{"compound": "ZrTi4S10", "space_group": "P-3m1", "system": "neutral O interstitial, 45-atom cell, from the pure elements", "method": "r2SCAN+D3(BJ)-ATM", "E_form [eV]": -0.91}
{"compound": "Nb5Pt4Cu", "space_group": "P4/mmm", "system": "neutral Pt-on-Cu antisite, 40-atom cell, from the pure elements", "method": "PBEsol", "E_form [eV]": -1.56}
{"compound": "tetragonal TiMn2Al", "space_group": "P4/mmm", "system": "neutral Ti vacancy, pure-element reservoirs, 32-atom supercell", "method": "r2SCAN", "remark": "doubtful", "E_form [eV]": 2.73}
{"compound": "rhombohedral Na2CdSnCl6", "space_group": "R3", "system": "neutral Cu in an interstitial position, pure-element reservoirs, 30-atom supercell", "method": "PBEsol", "E_form [eV]": 2.07}
{"compound": "orthorhombic Y3NbO7", "space_group": "C2221", "system": "neutral Y vacancy (7-fold site), pure-element reservoirs, 44-atom supercell", "method": "WC", "remark": "doubtful: it includes the strain energy of another functional's geometry", "E_form [eV]": 13.76}
{"compound": "CoSe", "space_group": "P-3m1", "system": "neutral Co interstitial, 36-atom cell, Co-rich", "method": "r2SCAN+rVV10", "E_form [eV]": 1.22}
{"compound": "tetragonal Pd9AgSn2", "space_group": "P4/mmm", "system": "neutral C in an interstitial position, pure-element reservoirs, 24-atom supercell", "method": "r2SCAN", "E_form [eV]": 1.37}
{"compound": "tetragonal Zr2NiAl8", "space_group": "P4/mmm", "system": "neutral Al vacancy (site 2 of 3), pure-element reservoirs, 33-atom supercell", "method": "AM05", "remark": "doubtful: it includes the strain energy of another functional's geometry", "E_form [eV]": 1.46}